{"compound": "Al5PBi2Sb2", "space_group": "Imm2", "method": "PET-OMat-S (machine-learned potential)", "volume per atom [Å³ per atom]": 29}
{"compound": "YGaAl2N4", "space_group": "Pmm2", "system": "+2.4% uniaxial strain along [010]", "method": "DFT-HSE06", "theoretical minimum vertical band gap [eV]": 3.606, "strain energy per atom [meV/atom]": 2.770, "uniaxial stress (tension positive) [GPa]": 2.890}
{"compound": "gallium aluminum bismuth antimonide (Ga3Al2Bi2Sb3)", "space_group": "C2, no. 5", "method": "DFT-HSE06", "electron effective mass [m_e]": 0.02}
{"compound": "Mo3Ge2Sn", "space_group": "P3m1, no. 156", "method": "DFT-PBEsol", "density of electronic states g(E) within roughly 0.4 eV on either side of the Fermi level [states/eV per atom]": 0.832, "spin polarization around the Fermi energy [%]": 0.71, "largest on-site spin moment [μB]": 0.787}
{"compound": "ordered CdSnAs1.5Sb0.5", "space_group": "C2, no. 5", "method": "DFT-r2SCAN", "mean bond length at the As site for 4-fold coordination [Å]": 2.654}
{"compound": "alpha-SnS", "space_group": "Pnma", "system": "-2.25% uniaxial strain along [010], other dimensions held", "method": "PET-MAD-S 1.6 (machine-learned potential)", "remark": "without LO-TO splitting", "top zone-centre optical mode [cm-1]": 277}
{"compound": "vanadium ruthenium oxide (VRuO4)", "space_group": "Cmmm, no. 65", "method": "revTPSS", "remark": "doubtful: the cells may be in different spin or electronic states, so their differences needn't come from the stated change", "density of electronic states g(E) within roughly 0.2 eV on either side of the Fermi level [states/eV per atom]": 0.589}
{"compound": "Al3PSb2", "space_group": "P3m1, no. 156", "system": "uniaxially strained by +0.8% along [0001]", "method": "DFT-PBEsol", "remark": "without LO-TO splitting", "top zone-centre optical mode [cm-1]": 423}